Simulation summary

A sheet of HfZrSe4 [C2/m] (2 layers) was studied in HSE06@PBE, where its calculated band gap E_g equals 1.10 eV.